DFT results

| compound | symmetry | theory | E_VBM − E_VBM(opposite spin) [eV] | energy of the other spin channel's band edge above the conduction band minimum [eV] |
|---|---|---|---|---|
| K₂RhNp₃O₁₂ | P1 | r2SCAN+U | 0.18 | 1.16 |